First-principles data

Within DFT-r2SCAN, Sc on Cu's site in Cu2O [Pn-3m] is found to have a unpaired electrons (charge +2) of 0.0, a unpaired electrons (charge +1) of 1, a unpaired electrons (charge 0) of 0.0 and a local moment on the Sc atom (charge +1, in its PAW sphere) of 0.02 μB.
A Fe_i center in ferroelectric lithium niobate [R3c] was studied in DFT-r2SCAN (remark: a lower state may be missing; the guest may have taken a host atom's site), where its unpaired electrons (charge +5) equals 3, its unpaired electrons (charge +3) equals 5, its unpaired electrons (charge +2) equals 4, its unpaired electrons (charge +1) equals 3, its local moment on the Fe atom (charge +5, in its PAW sphere) equals 2.48 μB and its local moment on the Fe atom (charge +3, in its PAW sphere) equals 4.10 μB.
Within r²SCAN+rVV10, Na on Al's site in GaAlSb2 [P-4m2] (an ordered alloy) is found to have a unpaired electrons (charge 0) of 0.0, a unpaired electrons (charge -1) of 1, a unpaired electrons (charge -2) of 0.0 and a local moment on the Na atom (charge -1, in its PAW sphere) of 0.01 μB.
Within DFT-r2SCAN, a Mn_i center in wurtzite indium nitride (remark: a lower state may be missing) is found to have a unpaired electrons (charge +3) of 4, a unpaired electrons (charge +2) of 5, a local moment on the Mn atom (charge +3, in its PAW sphere) of 3.48 μB and a local moment on the Mn atom (charge +2, in its PAW sphere) of 4.14 μB.
Pd on Al's site in Al8SbAs7 [F-43m] (an ordered alloy, on the 16e site with 3 As + 1 Sb neighbours at a mean 2.49 Å) was studied in DFT-r2SCAN (remark: the spin is unsure), where its unpaired electrons (charge +1) equals 0.0, its unpaired electrons (charge -2) equals 1 and its local moment on the Pd atom (charge -2, in its PAW sphere) equals 0.28 μB.